Within DFT-PBEsol, Na2PO8Cl in P3, trigonal is found to have a c-axis length of 10.30 angstrom, a ρ_calc of 1.288 g/cm^3, an average distance from each atom to its closest neighbor of 1.616 angstrom, a shortest Cl nearest-neighbour distance of 1.454 angstrom and a maximum first-shell bond length around chlorine of 1.455 angstrom.
Within DFT-PBE, Mn2Ni2N in Cmmm, orthorhombic (remark: doubtful) is found to have a spin polarization around the Fermi energy of -25.75 %.
Sc2InGaN4 in P2/m, monoclinic was studied in DFT-PBEsol, where its wavenumber of the lowest-lying optical phonon at the Brillouin zone centre (negative if imaginary) equals 90.93 cm-1, its average high-frequency dielectric constant equals 9.147 and its n_avg (long-wavelength limit, mean over directions) equals 3.025.
rutile MgF2 in P42/mnm (+0.8% biaxial strain in the (001) plane) was studied in GW (G0W0 from PBE), where its theoretical band-gap energy equals 11.06 eV. In the lab, unstrained MgF2 (P42/mnm) shows an optical gap of 11.8 eV (single crystal).
Within vdW-DF-cx, O1-CoO2 in P-3m1 is found to have a wavenumber of the lowest-lying optical phonon at the Brillouin zone centre (negative if imaginary) of 457.7 cm-1.
Within hybrid DFT (HSE06), W2MoSi6 in C222, orthorhombic (ε_biax = +2.4% in the (100) plane, all other strains zero) is found to have a theoretical lowest direct bandgap of 0.979 eV.
Within DFT (LDA), TaSiC2 in P3m1, trigonal is found to have a mean atomic volume of 12.0 Å3/atom.
CoZnO2 in P3m1, trigonal was studied in PW91 (remark: not the ground state), where its magnetic moment equals 0.75 μB/atom.
CuAu-ordered GaAlN2 was studied in DFT-PBEsol, where its bulk modulus B_0 equals 195 GPa.
Within DFT (r2SCAN), In2O3 (indium oxide) in Pnma, orthorhombic is found to have a theoretical band-gap energy of 0.49 eV. In the lab, In2O3 (Ia-3) shows a band gap of 2.8 eV (indirect).
Within DFT-PBEsol, Mg2CuTi in P4/mmm (at 16 GPa) is found to have a density of states within about 0.2 eV of the Fermi energy of 0.899 states/eV per atom and an average v_F of 3.298 10⁵ m/s.
Within MACE-MPA-0 (machine-learned potential), Li2ZnO2 in P21/c is found to have a mean atomic volume of 11.0 Å3/atom.
ZnV2O6 in C2 (+2.25% biaxial strain in the (001) plane) was studied in MACE-MPA-0 (machine-learned potential), where its strain energy per atom equals 4.382 meV atom⁻¹ and its average in-plane stress (σ_xx + σ_yy)/2 (tensile > 0) equals 2.063 GPa.
Within DFT (r2SCAN), HfNbTi2Si4 in Pmmm, orthorhombic (remark: doubtful: the cell's symmetry or starting geometry may have kept it from a lower structure) is found to have a formation energy from the elements of -0.45 eV atom⁻¹.
Within DFT (r2SCAN), ZrTi3Si2Ge2 in Pm, monoclinic ((001) in-plane biaxial strain of -1.5%) is found to have an a-axis lattice constant of 5.083 angstrom, a unit-cell parameter b of 3.615 angstrom, a c-axis length of 7.364 angstrom, a ρ_calc of 5.708 g/cm^3, an average distance from each atom to its closest neighbor of 2.516 angstrom and a shortest Ge nearest-neighbour distance of 2.442 angstrom.
MnCo4Ni3 in P-4m2, tetragonal was studied in SevenNet-l3i5 (machine-learned potential), where its wavenumber of the lowest-lying optical phonon at the Brillouin zone centre (negative if imaginary) equals 129.3 cm-1.